First-principles data

With r²SCAN+rVV10, we obtain for PdGeS in Pca2$_1$ a density of 6.85 g/cm³, an energy above competing phases of -43 meV/atom and a cohesive energy of 4.37 eV/atom.